Compound  Case  Method  Remark  Result
hydroxylated monoclinic HfO2(001), with 7.6 bridging OH per nm²  Hf atom (bonded to 3 N and 2 C, and to 2 O of the surface) of intact adsorbed HfCp(NMe2)3, coverage 0.95 per nm²  HSE06 ΔSCF on r²SCAN+rVV10 geometries  its lab check passed, but had no case like this; partly dissociated, with a bond stretched by over 18%; its calibration, in a metal, may not carry over; at best metastable, as a reacted form is lower; less sure for a transition metal in a compound  E_B(Hf 4f7/2) (adsorbate-free surface E_vac = 0, calibrated to one experimental line) 20.71 eV
(101) face of alpha-cristobalite SiO₂ carrying 4.9 hydroxyls per square nanometre as single silanols  O atom (in CH3AlClO3; bonded to 2 O) of the adsorbed product of the step O-AlMeCl* + O3 → O-AlCl(CH2-OOOH)* (earlier: AlMe2Cl monomer binds at O-H and loses Me as CH4), areal coverage of 0.61 per square nanometer  PBEsol ΔSCF on r²SCAN+rVV10 geometries  not checked against measurements; the product may have lower forms; less sure, as electrons probably drifted into a level that the hole pulls down  O 1s core-level shift relative to O bonded to 2 O in gas-phase O₃ -6.26 eV